Calculated properties

With DFT (PBEsol), we obtain for the (110) surface of RhCo4 (I4/m) (11.9 Å film) (remark: doubtful) a density of states within about 0.2 eV of the Fermi energy of 1.338 states/eV per atom.

With MACE-MPA-0 (machine-learned potential), we obtain for a neutral Cu vacancy (site 1 of 2) in NaLiCu2O4 (P-1) (24-atom cell, from the pure elements) a formation enthalpy of 4.0 eV.